First-principles data

We ran r2SCAN+rVV10 on LaYSeS2 in Cmc2_1 and found that its density ρ is 4.88 g/cm3, its E_hull (compound itself excluded from the hull) is -5 meV atom⁻¹ and its E_coh per atom is 5.93 eV per atom.

When GaGe2 in P42/ncm is calculated with DFT-r2SCAN, the density ρ is 5.11 g/cm3, the E_coh per atom is 3.37 eV per atom and the DOS(E_F) is 0.354 per eV per atom.

We ran r2SCAN+rVV10 on K2TlBi in Fm-3m and found that its density ρ is 5.76 g/cm3 and its E_coh per atom is 2.01 eV per atom.

When SrFeO2Cl in Pnna is calculated with DFT-r2SCAN, the density ρ is 4.18 g/cm3, the E_hull (compound itself excluded from the hull) is 31 meV atom⁻¹ and the E_coh per atom is 5.03 eV per atom.

When Fe3Co4Cu in Im-3m is calculated with DFT-r2SCAN, the density ρ is 8.56 g/cm3, the E_hull (compound itself excluded from the hull) is 82 meV atom⁻¹, the E_coh per atom is 4.68 eV per atom and the DOS(E_F) is 0.40 per eV per atom.

When CaCoC2H in Amm2 is calculated with DFT-r2SCAN, the density ρ is 4.09 g/cm3, the E_coh per atom is 5.03 eV per atom and the DOS(E_F) is 0.172 per eV per atom.

When GdNi2Be3 in P6/mmm is calculated with DFT-r2SCAN, the density ρ is 6.75 g/cm3, the E_hull (compound itself excluded from the hull) is 55 meV atom⁻¹, the E_coh per atom is 4.41 eV per atom and the DOS(E_F) is 0.56 per eV per atom.

When calcium fluorochloride in Pnma is calculated with DFT-PBE, the density ρ is 2.46 g/cm3 and the E_coh per atom is 4.65 eV per atom.